Simulation summary

Cu6Zn6Sn (Immm) | r²SCAN | R at λ = 450 nm 73 % | R at λ = 550 nm 77 % | R at λ = 633 nm 80 % | R at λ = 650 nm 81 %